Calculations on the recoil ejection of SiI from the surface of hydrogen-terminated silicon (100)-(2×1) with singly capped dimer atoms and 5.1 × 10¹⁴ cm⁻² of iodine in place of hydrogen (kick along the outward normal to the group SiI as a whole, which has 3 Si-Si bonds to the surface and whose Si lies 2.35 Å below the highest atom, 1.18 nm² cell at 0 K, one trajectory after a recoil of 28.13 eV, the departing fragment being the kicked atoms with any ligands that hung on them, less any that have broken away) with r2SCAN molecular dynamics yield a Δz(t = 8.91 fs) of the outgoing fragment of 0.52 Å, a Δz(t = 18.1 fs) of the outgoing fragment of 1.05 Å, a Δz(t = 27.41 fs) of the outgoing fragment of 1.56 Å, a Δz(t = 36.87 fs) of the outgoing fragment of 2.06 Å, a Δz(t = 46.49 fs) of the outgoing fragment of 2.55 Å and a Δz(t = 56.3 fs) of the outgoing fragment of 3.05 Å.